First-principles data

crystal  case  method  remark  result
Sb substituting for Si at the coincidence interface of C54 TiSi2(001) with Ru(0001)  one solute atom per 0.79 nm², matched at 1:3 surface cells, rotated by 29.9°, Ru strained by 2% and 1.4%, with a the shortest axis and c the longest  RPBE  the same calculation in r2SCAN missed its lab check; an idealized interface, with no sites tried inside the Ru; the conductor would break within itself first  Δ(2γ_int) per solute atom in the Rice-Wang model, solute on the TiSi2 fracture surface (negative = embrittling) -1.47 eV
Cl_Sc at the Al3Sc(111)//Ti(0001) CSL interface  one solute atom per 0.87 nm², matched at 1:4 surface cells, rotated by 0°, Ti strained by -1.6% and -1.6%  RPBE  the same calculation in r2SCAN missed its lab check; an idealized interface, with no sites tried inside the Ti; the conductor would break within itself first  Δ(2γ_int) per solute atom in the Rice-Wang model, solute on the Al3Sc fracture surface (negative = embrittling) -0.52 eV
H at the Σ11 (113)[1-10] symmetric tilt grain boundary in fcc Al  one solute atom per 0.93 nm²  RPBE  only its sign in r2SCAN was checked against measurements  solute-induced change in the work of separation per solute atom in the Rice-Wang model, solute staying where cleavage leaves it (negative = embrittling) -0.44 eV
Σ3 (111)[1-10] symmetric tilt CSL boundary in CsCl-type RhAl with Al substituted by Ni  one solute atom per 0.61 nm²  r2SCAN  not checked against measurements; the fracture surfaces are metastable  Rice-Wang strengthening energy per solute atom (positive = strengthening, negative = embrittling), solute in its most stable site on either fracture surface 0.25 eV; change in work of separation per unit area (solute at its most stable site on either fracture surface) 0.07 J m-2; FS segregation energy of the solute from a substitutional site in bulk RhAl, minimum-energy site on either fracture surface (negative = bound) -0.04 eV
Mn at the metal/ceramic-type coincidence boundary joining Rh(111) to the Si-terminated (111) face of 3C-SiC  one solute atom per 0.75 nm², matched at 4:3 surface cells, rotated by 30°, SiC strained by 0.7% and 0.7%  RPBE  the same calculation in r2SCAN missed its lab check; an idealized interface, with no sites tried inside the SiC; the conductor would break within itself first  free-surface minus interface segregation energy per solute atom (Rice-Wang, negative = embrittling), with the solute on the Rh fracture surface -0.02 eV
Zn segregated at the Σ9 (114)[1-10] symmetric tilt grain boundary in bcc Mo  one solute atom per 0.84 nm²  RPBE  only its sign in r2SCAN was checked against measurements  Rice-Wang strengthening energy per solute atom (positive = strengthening, negative = embrittling), solute in its most stable site on either fracture surface -1.21 eV
Ag substituting for Ti at the (011) twin boundary in C54 TiSi2  one solute atom per 1.13 nm², with a the shortest axis and c the longest  PBEsol  not checked against measurements; the fracture surfaces are metastable  solute-induced change in the work of separation per solute atom in the Rice-Wang model, solute staying where cleavage leaves it (negative = embrittling) -1.82 eV
interstitial O at the metastable form of the coincidence interface of tetragonal MoSi2(110) with O-terminated α-quartz SiO2(0001)  one solute atom per 1.59 nm², matched at 9:7 surface cells, rotated by 19°, SiO2 strained by 4.4% and 4%  PBEsol  the same calculation in r2SCAN missed its lab check; an idealized interface, with no sites tried inside the SiO2; the partner has distorted; the clean interface may be only metastable; the conductor would break within itself first; the fracture surfaces are metastable; the bare oxygen-rich face may have a lower form  Δ(2γ_int) per solute atom in the Rice-Wang model, solute on the MoSi2 fracture surface (negative = embrittling) 0.76 eV
In segregated at the Σ3 (111)[1-10] symmetric tilt grain boundary in fcc Cu  one solute atom per 0.66 nm²  r2SCAN  only its sign was checked against measurements  Rice-Wang strengthening energy per solute atom (positive = strengthening, negative = embrittling), solute in its most stable site on either fracture surface -1.25 eV; change in work of separation per unit area (solute at its most stable site on either fracture surface) -0.30 J m-2
Cl at the coincidence interface of Ir(111) with two sheets of graphene  one solute atom per 0.83 nm², matched at 13:16 surface cells, rotated by 13.9°, graphene strained by -0.5% and -0.5%  r2SCAN+rVV10  the same calculation in r2SCAN missed its lab check; an idealized interface, with no sites tried inside the graphene  Rice-Wang strengthening energy η per solute atom (η < 0 for embrittlement, solute on the graphene side after separation) 0.64 eV; change in the work of separation per area (solute on the graphene fracture surface) 0.12 J/m²
As on the Si sublattice at the Σ5 (210)[001] symmetric tilt GB of NiSi2 with the fluorite structure  one solute atom per 1.30 nm²  r2SCAN  not checked against measurements; the cut leaves faces that lie above the crystal's plain ones  solute-induced change in the work of separation per solute atom in the Rice-Wang model, solute staying where cleavage leaves it (negative = embrittling) -0.44 eV; work of separation with solute minus that without, per area (solute not moved to another surface site after cleavage) -0.05 J m-2; energy to transfer the solute from a substitutional site in bulk NiSi2 to the free-surface site where cleavage leaves it -1.14 eV
C at the symmetric [1-210] tilt grain boundary with (10-11) boundary plane in hcp Ru  one solute atom per 0.66 nm²  r2SCAN  only its sign was checked against measurements  Rice-Wang strengthening energy per solute atom (positive = strengthening, negative = embrittling), solute in its most stable site on either fracture surface -1.84 eV; change in work of separation per unit area (solute at its most stable site on either fracture surface) -0.45 J m-2
C at the Ru/TiN coincidence phase boundary, (0001) plane of Ru against the N-terminated (111) plane of TiN  one solute atom per 1.01 nm², matched at 16:13 surface cells, rotated by 13.9°, TiN strained by 0.3% and 0.3%  r2SCAN  this method missed its lab check; an idealized interface, with no sites tried inside the TiN  Δ(2γ_int) per solute atom in the Rice-Wang model, solute on the TiN fracture surface (negative = embrittling) -0.51 eV; solute-induced change in the work of separation per unit area, with the solute left on the TiN fracture surface -0.08 J m-2
boron at the coincidence-lattice interface of copper (111) with the nitrogen-terminated (111) face of TiN  one solute atom per 0.66 nm², matched at 4:3 surface cells, rotated by 30°, TiN strained by -2.4% and -2.4%  PBEsol  the same calculation in r2SCAN missed its lab check; an idealized interface, with no sites tried inside the TiN  free-surface minus interface segregation energy per solute atom (Rice-Wang, negative = embrittling), with the solute on the Cu fracture surface 1.41 eV
interstitial O at the coincidence interface of tetragonal MoSi2(110) with Ti(0001)  one solute atom per 0.71 nm², matched at 4:9 surface cells, rotated by 0.1°, Ti strained by 2.8% and 2.5%  RPBE  the same calculation in r2SCAN missed its lab check; an idealized interface, with no sites tried inside the Ti; the conductor would break within itself first  Δ(2γ_int) per solute atom in the Rice-Wang model, solute on the MoSi2 fracture surface (negative = embrittling) 0.94 eV
S substituting for Co at the coincidence interface of Si-terminated CoSi2(111) with bcc Ta(110)  one solute atom per 1.22 nm², matched at 5:8 surface cells, rotated by 24.7°, Ta strained by 0.5% and -1.5%  PBEsol  the same calculation in r2SCAN missed its lab check; an idealized interface, with no sites tried inside the Ta; the conductor would break within itself first  free-surface minus interface segregation energy per solute atom (Rice-Wang, negative = embrittling), with the solute on the Ta fracture surface -3.26 eV
interstitial N at the Σ7 (321)[-111] symmetric tilt grain boundary in CsCl-type NiAl  one solute atom per 0.92 nm²  RPBE  not checked against measurements  Rice-Wang strengthening energy per solute atom (positive = strengthening, negative = embrittling), solute in its most stable site on either fracture surface -0.69 eV
sigma-5 (310)[001] symmetric tilt grain boundary in fcc Rh with W impurity  one solute atom per 0.91 nm²  PBEsol  only its sign in r2SCAN was checked against measurements  Rice-Wang strengthening energy per solute atom (positive = strengthening, negative = embrittling), solute in its most stable site on either fracture surface -0.14 eV
Σ5 (310)[001] symmetric tilt coincidence-site-lattice boundary in CsCl-type RuAl with Ta occupying the Al site  one solute atom per 0.84 nm²  RPBE  not checked against measurements  Rice-Wang strengthening energy per solute atom (positive = strengthening, negative = embrittling), solute in its most stable site on either fracture surface -0.11 eV
interfacial O interstitial in the coincidence cell of tetragonal MoSi2(110) on Ta-terminated WC-type TaN(0001)  one solute atom per 0.71 nm², matched at 4:9 surface cells, rotated by 0.1°, TaN strained by 2.8% and 2.5%  r2SCAN  this method missed its lab check; an idealized interface, with no sites tried inside the TaN; the host has moments that may be an artifact; the conductor would break within itself first  Δ(2γ_int) per solute atom in the Rice-Wang model, solute on the TaN fracture surface (negative = embrittling) -2.61 eV; solute-induced change in the work of separation per unit area, with the solute left on the TaN fracture surface -0.59 J m-2
Si segregated to the coincidence interface between Mo(001) and TiN(001)  one solute atom per 0.79 nm², matched at 8:9 surface cells, rotated by 45°, TiN strained by -0.7% and -0.7%  r2SCAN  this method missed its lab check; an idealized interface, with no sites tried inside the TiN  Δ(2γ_int) per solute atom in the Rice-Wang model, solute on the TiN fracture surface (negative = embrittling) 3.01 eV; solute-induced change in the work of separation per unit area, with the solute left on the TiN fracture surface 0.61 J m-2
sigma-5 (310)[001] symmetric tilt grain boundary in fcc Ag with Ni impurity  one solute atom per 1.07 nm²  r2SCAN  only its sign was checked against measurements  solute-induced change in the work of separation per solute atom in the Rice-Wang model, solute staying where cleavage leaves it (negative = embrittling) 0.66 eV; work of separation with solute minus that without, per area (solute not moved to another surface site after cleavage) 0.10 J m-2
tin substituted for silicon at the (110) twin boundary in MnP-structured NiSi  one solute atom per 0.68 nm²  RPBE  not checked against measurements; the fracture surfaces are metastable  solute-induced change in the work of separation per solute atom in the Rice-Wang model, solute staying where cleavage leaves it (negative = embrittling) -1.35 eV
P substituting for Al at the coincidence interface of Al3Sc(111) with Ta-terminated WC-type TaN(0001)  one solute atom per 0.87 nm², matched at 1:4 surface cells, rotated by 0°, TaN strained by -1.6% and -1.6%  PBEsol  the same calculation in r2SCAN missed its lab check; an idealized interface, with no sites tried inside the TaN; the conductor would break within itself first  Δ(2γ_int) per solute atom in the Rice-Wang model, solute on the TaN fracture surface (negative = embrittling) -0.93 eV
S at the coherent interface of Cu(111) with two sheets of h-BN  one solute atom per 0.66 nm², matched at 1:1 surface cells, rotated by 0°, BN strained by 0.7% and 0.7%  r2SCAN+rVV10  the same calculation in r2SCAN missed its lab check; an idealized interface, with no sites tried inside the BN; includes a transfer of charge that parted faces wouldn't have  Δ(2γ_int) per solute atom in the Rice-Wang model, solute on the BN fracture surface (negative = embrittling) 3.28 eV; solute-induced change in the work of separation per unit area, with the solute left on the BN fracture surface 0.80 J m-2
C substituting for Si at the coincidence interface of tetragonal MoSi2(110) with Si-terminated 3C-SiC(111)  one solute atom per 0.71 nm², matched at 4:9 surface cells, rotated by 0.1°, SiC strained by -2% and -2.3%  PBEsol  the same calculation in r2SCAN missed its lab check; an idealized interface, with no sites tried inside the SiC; a lower, rearranged form isn't counted; includes a transfer of charge that parted faces wouldn't have  Δ(2γ_int) per solute atom in the Rice-Wang model, solute on the SiC fracture surface (negative = embrittling) -0.43 eV
interstitial H at the coincidence interface of Al-terminated θ-CuAl2(001) with TiN(001)  one solute atom per 0.72 nm², matched at 1:4 surface cells, rotated by 0°, TiN strained by 0.3% and 0.3%  RPBE  the same calculation in r2SCAN missed its lab check; an idealized interface, with no sites tried inside the TiN  Δ(2γ_int) per solute atom in the Rice-Wang model, solute on the CuAl2 fracture surface (negative = embrittling) -0.03 eV
B interstitial located at the Sigma 5 (210)[001] symmetric tilt boundary in L12-ordered Al3Sc  one solute atom per 1.12 nm²  RPBE  not checked against measurements  solute-induced change in the work of separation per solute atom in the Rice-Wang model, solute staying where cleavage leaves it (negative = embrittling) 0.06 eV
N interstitial at the (103)[010] symmetric tilt GB in C11b MoSi2  one solute atom per 0.99 nm²  r2SCAN  not checked against measurements  solute-induced change in the work of separation per solute atom in the Rice-Wang model, solute staying where cleavage leaves it (negative = embrittling) -2.65 eV; work of separation with solute minus that without, per area (solute not moved to another surface site after cleavage) -0.43 J m-2; bulk-to-free-surface segregation energy of an interstitial solute in MoSi2, solute left as cleaved (negative ⇒ segregation favoured) -4.04 eV
F solute at the fcc Ir Σ5 (001) twist grain boundary  one solute atom per 0.74 nm²  PBEsol  only its sign in r2SCAN was checked against measurements  solute-induced change in the work of separation per solute atom in the Rice-Wang model, solute staying where cleavage leaves it (negative = embrittling) -2.57 eV
C at the Σ3 (111)[1-10] symmetric tilt grain boundary of bcc Nb  one solute atom per 0.76 nm²  RPBE  only its sign in r2SCAN was checked against measurements; a lower structure of the clean boundary exists  Rice-Wang strengthening energy per solute atom (positive = strengthening, negative = embrittling), solute in its most stable site on either fracture surface 0.57 eV
interstitial H at the coincidence interface of B20 CoSi(001) with two sheets of graphene  one solute atom per 0.77 nm², matched at 4:15 surface cells, rotated by 15°, graphene strained by 0.8% and -3%  r2SCAN+rVV10  the same calculation in r2SCAN missed its lab check; an idealized interface, with no sites tried inside the graphene; may not be fully relaxed; the host has moments that may be an artifact; the interface was relaxed in a higher electronic state  Rice-Wang strengthening energy η per solute atom (η < 0 for embrittlement, solute on the graphene side after separation) 1.70 eV; change in the work of separation per area (solute on the graphene fracture surface) 0.36 J/m²